Simulation summary

We ran DFT (r2SCAN) on Ta2MoSi6 (space group C222) and found that its E$_{form}$ is -0.43 eV/atom. When YSeF (space group Pnma) is calculated with DFT (LDA) (remark: doubtful: it includes the strain energy of another functional's geometry), the E$_{form}$ is -3.01 eV/atom.